First-principles data

PBE0-D3(BJ)//ωB97X-D3(BJ) predicts that the dissociation of an isolated GeH(OH)3 molecule into Ge(OH)3 and H⁻ upon capture of a free electron (remark: not checked against measurements) has a minimum energy thermochemically required for the reaction at 0 K of 2.77 eV. rev-vdW-DF2 gives the reaction cyclo[CH(O)CH2CH2CHCHCH2CH2CH]* → cod* + O* on Ir(111) (cod: 1,5-cyclooctadiene) an oxygen-carbon distance in the activated complex (bond being broken) of 2.03 Å, an imaginary frequency of the transition state (magnitude, rigid slab) of 401 1/cm, a net Bader charge on the adsorbate in the activated complex of -0.68 e and a zero-point energy contribution to the forward activation barrier of 0.03 eV.